Simulation summary

[PBEsol] InHgMg4 (P4/mmm): phonon-limited resistivity at 300 K along the best direction = 6.76 μΩ cm, ratio of the highest to the lowest resistivity by direction = 1.22, phonon-limited resistivity at 77 K by Ziman's formula = 1.45 μΩ cm, rise of the phonon-limited resistivity with temperature at 300 K = 0.35 % per K, Drude lifetime of the electrons at 300 K = 10.0 fs, plasma energy in PBEsol = 8.24 eV
[PBEsol] TcReTa2 (Fm-3m): phonon-limited resistivity at 300 K along the best direction = 3.94 μΩ cm, ratio of the highest to the lowest resistivity by direction = 1.00, phonon-limited resistivity at 77 K by Ziman's formula = 0.51 μΩ cm, rise of the phonon-limited resistivity with temperature at 300 K = 0.37 % per K, Drude lifetime of the electrons at 300 K = 43.5 fs, plasma energy in PBEsol = 5.34 eV
[PBEsol] LuIn2 (Cmmm): phonon-limited resistivity at 300 K along the best direction = 13.18 μΩ cm, ratio of the highest to the lowest resistivity by direction = 1.76, phonon-limited resistivity at 77 K by Ziman's formula = 3.77 μΩ cm, rise of the phonon-limited resistivity with temperature at 300 K = 0.34 % per K, Drude lifetime of the electrons at 300 K = 12.2 fs, plasma energy in PBEsol = 4.67 eV
[r²SCAN] SrZn5 (P6/mmm): phonon-limited resistivity at 300 K along the best direction = 11.30 μΩ cm, ratio of the highest to the lowest resistivity by direction = 1.63, phonon-limited resistivity at 77 K by Ziman's formula in r2SCAN = 2.90 μΩ cm, rise of the phonon-limited resistivity with temperature at 300 K in r2SCAN = 0.349 % per K, Drude lifetime of the electrons at 300 K in r2SCAN = 8.8 fs, plasma energy in r2SCAN = 6.05 eV
[r²SCAN] TlSc2C (P63/mmc): phonon-limited resistivity at 300 K along the best direction = 9.34 μΩ cm, ratio of the highest to the lowest resistivity by direction = 84.49, phonon-limited resistivity at 77 K by Ziman's formula in r2SCAN = 2.97 μΩ cm, rise of the phonon-limited resistivity with temperature at 300 K in r2SCAN = 0.35 % per K, Drude lifetime of the electrons at 300 K in r2SCAN = 24.7 fs, plasma energy in r2SCAN = 3.77 eV
[r²SCAN] RhScH (Pmma): phonon-limited resistivity at 300 K along the best direction = 9.07 μΩ cm
[PBEsol] Zr2CN (P4/mmm): phonon-limited resistivity at 300 K along the best direction = 11.80 μΩ cm, ratio of the highest to the lowest resistivity by direction = 1.18, phonon-limited resistivity at 77 K by Ziman's formula = 0.87 μΩ cm, rise of the phonon-limited resistivity with temperature at 300 K = 0.48 % per K, Drude lifetime of the electrons at 300 K = 10.1 fs, plasma energy in PBEsol = 6.09 eV
[PBEsol] PdRuSc2 (Fm-3m): phonon-limited resistivity at 300 K along the best direction = 4.98 μΩ cm, ratio of the highest to the lowest resistivity by direction = 1.00, phonon-limited resistivity at 77 K by Ziman's formula = 0.70 μΩ cm, rise of the phonon-limited resistivity with temperature at 300 K = 0.37 % per K, Drude lifetime of the electrons at 300 K = 53.6 fs, plasma energy in PBEsol = 4.28 eV
[PBEsol] Pd5ScH4 (Cmmm): phonon-limited resistivity at 300 K along the best direction = 29.44 μΩ cm, ratio of the highest to the lowest resistivity by direction = 1.84, phonon-limited resistivity at 77 K by Ziman's formula = 3.66 μΩ cm, rise of the phonon-limited resistivity with temperature at 300 K = 0.514 % per K, Drude lifetime of the electrons at 300 K = 10.7 fs, plasma energy in PBEsol = 3.31 eV
[PBEsol] Pd4CsP3 (P4/mmm): phonon-limited resistivity at 300 K along the best direction = 31.18 μΩ cm, ratio of the highest to the lowest resistivity by direction = 16.78, resistivity at 300 K of a square wire 8 nm wide = 38.5 μΩ cm
[PBEsol] Ti4HgInC2 (P-6m2): phonon-limited resistivity at 300 K along the best direction = 10.79 μΩ cm, ratio of the highest to the lowest resistivity by direction = 6.76, phonon-limited resistivity at 77 K by Ziman's formula = 1.76 μΩ cm, rise of the phonon-limited resistivity with temperature at 300 K = 0.41 % per K, Drude lifetime of the electrons at 300 K = 21.2 fs, plasma energy in PBEsol = 3.91 eV
[PBEsol] Zn3Pt2Ca (P6/mmm): phonon-limited resistivity at 300 K along the best direction = 5.12 μΩ cm, ratio of the highest to the lowest resistivity by direction = 3.09, resistivity at 300 K of a square wire 8 nm wide = 12.1 μΩ cm
[PBEsol] AgLiB2 (R3m): phonon-limited resistivity at 300 K along the best direction = 14.98 μΩ cm, ratio of the highest to the lowest resistivity by direction = 2.06, phonon-limited resistivity at 77 K by Ziman's formula = 1.29 μΩ cm, rise of the phonon-limited resistivity with temperature at 300 K = 0.51 % per K, Drude lifetime of the electrons at 300 K = 10.5 fs, plasma energy in PBEsol = 5.08 eV
[PBEsol] TiInS2 (R-3m): phonon-limited resistivity at 300 K along the best direction = 35.78 μΩ cm, ratio of the highest to the lowest resistivity by direction = 1.70, phonon-limited resistivity at 77 K by Ziman's formula = 8.12 μΩ cm, rise of the phonon-limited resistivity with temperature at 300 K = 0.36 % per K, Drude lifetime of the electrons at 300 K = 5.3 fs, plasma energy in PBEsol = 4.70 eV
[PBEsol] ZnCu3Pd4 (Im-3m): phonon-limited resistivity at 300 K along the best direction = 2.88 μΩ cm, ratio of the highest to the lowest resistivity by direction = 1.00, phonon-limited resistivity at 77 K by Ziman's formula = 0.47 μΩ cm, rise of the phonon-limited resistivity with temperature at 300 K = 0.359 % per K, Drude lifetime of the electrons at 300 K = 62.0 fs, plasma energy in PBEsol = 5.24 eV
[PBEsol] RhCuAl2 (P4/mmm): phonon-limited resistivity at 300 K along the best direction = 8.65 μΩ cm, ratio of the highest to the lowest resistivity by direction = 1.33, phonon-limited resistivity at 77 K by Ziman's formula = 1.84 μΩ cm, rise of the phonon-limited resistivity with temperature at 300 K = 0.36 % per K, Drude lifetime of the electrons at 300 K = 12.8 fs, plasma energy in PBEsol = 6.08 eV